- monoclinic ZnBr₃ [C2], constrained to the CdBr₃ lattice: HSE06 computed smallest direct gap 3.647 eV, hole mass (harmonic mean over directions) 2.291 m_e
- CaSn2S3 [P-3m1]: PBEsol computed smallest direct gap 0.300 eV
- K2CuAuCl6 [I4/mmm], +1.5% biaxial strain in the (001) plane: r2SCAN0 (remark: doubtful: the step to a band edge, which was taken from another method's bands, may not hold here) computed smallest direct gap 1.821 eV
- chalcopyrite CdGeP₂ [I4̄2d], (001) biaxial strain, ε = +1.5%: M06-SX computed smallest direct gap 1.691 eV; vs observed: CdGeP2 (chalcopyrite, I-42d): band gap = 1.72 eV (300 K, direct, undoped)
- monoclinic Ag₂ZnSiS₂Te₂ [C2]: HSE12s computed smallest direct gap 1.722 eV, median energy of the optical transitions 5.577 eV
- rhombohedral Pb₄ZnS₂Se₃ [R3̄m]: HSE12s+SOC computed smallest direct gap 0.206 eV
- tetragonal ordered Ga₀.₆Al₀.₄P₀.₄Sb₀.₆ [I4̄m2], +4.5% shear deformation between [110] and [001]: B1WC computed smallest direct gap 0.889 eV
- monoclinic C₄H₃N₃ [Pc], under 6 GPa: optB88-vdW computed smallest direct gap 4.202 eV
- monoclinic ZnSnGeO₅ [C2/c]: RS-DDH computed smallest direct gap 4.587 eV
- trigonal ScCuP₂Se₆ [P3̄1c]: MVS computed smallest direct gap 1.133 eV
- Cu2ZrO3 [P21/m]: rVV10 computed smallest direct gap 1.156 eV
- rhombohedral Cu₃TaS₃Te [R3m]: r2SCAN computed smallest direct gap 2.292 eV
- CuScOTe [P4/nmm]: HSE06 computed smallest direct gap 1.959 eV
- trigonal GeS₂ [P3₁21]: r2SCAN-L computed smallest direct gap 2.188 eV
- Sr2TeSeV4O16 [C2/m]: TASK computed smallest direct gap 1.784 eV
- hexagonal ordered Ge₀.₇₅Si₀.₂₅C [P6̄m2], +2% [112̄0] uniaxial strain, lateral dimensions fixed: HSE06 computed smallest direct gap 2.204 eV